Computed values

triclinic W2La2O9(100) surface; r2SCAN meta-GGA; ionization potential 7.38 eV
CsScO4C(10-10) surface (P-62m); r2SCAN+rVV10; ionization potential 5.53 eV